Simulation summary

| Crystal | Space group | Theory | Result |
|---|---|---|---|
| Sr4Pd3Ag | Pmm2 | r²SCAN | unscreened Drude plasma frequency ħω_p 3.48 eV; minimum unscreened ħω_p over polarizations 3.13 eV; energy of the lowest plasmon mode 6.29 eV; localised surface plasmon Q factor (−ε1/ε2) for 633 nm light 0.16; percentage of solar radiation absorbed by an opaque slab 49 %; visible light transmittance of a 10 nm film 39 % |
| Ba₃Nb₂O₇ | Cmmm, no. 65 | r²SCAN+rVV10 | unscreened Drude plasma frequency ħω_p 3.29 eV; minimum unscreened ħω_p over polarizations 0.37 eV; energy of the lowest plasmon mode 2.17 eV; transparency window width above the plasmon energy 2.03 eV; localised surface plasmon Q factor (−ε1/ε2) for 633 nm light 0.45; percentage of solar radiation absorbed by an opaque slab 55 % |
| Sr2Pd7ZnP3 | I-4m2 | r²SCAN | unscreened Drude plasma frequency ħω_p 3.23 eV; minimum unscreened ħω_p over polarizations 1.01 eV; energy of the lowest plasmon mode 13.82 eV; percentage of solar radiation absorbed by an opaque slab 43 %; visible light transmittance of a 10 nm film 31 %; width of the photon-energy range with hyperbolic dispersion 0.10 eV |
| LaAgAl₄ | C2/m, no. 12 | r²SCAN | unscreened Drude plasma frequency ħω_p 3.27 eV; minimum unscreened ħω_p over polarizations 2.70 eV; energy of the lowest plasmon mode 13.21 eV; localised surface plasmon Q factor (−ε1/ε2) for 633 nm light 0.29; percentage of solar radiation absorbed by an opaque slab 34 %; visible light transmittance of a 10 nm film 16 % |